| formula | space group | method | result |
|---|---|---|---|
| tetragonal NbSnC2 | P-4m2 | MACE-MPA-0 (machine-learned potential) | lowest ω_opt(Γ) (< 0 if imaginary) 89.63 cm⁻¹ |
| monoclinic ZrGeO4 | P21/c | PBE | lowest ω_opt(Γ) (< 0 if imaginary) 29.90 cm⁻¹; orientationally averaged electronic relative permittivity ε_r,∞ 5.050; long-wavelength index of refraction (isotropic average) 2.247 |
| TaNbRu6 | P4/mmm | PBEsol | lowest ω_opt(Γ) (< 0 if imaginary) 112.6 cm⁻¹ |
| orthorhombic TaSbO5 | Cmcm | PET-OMat-S (machine-learned potential) | lowest ω_opt(Γ) (< 0 if imaginary) -144.6 cm⁻¹ |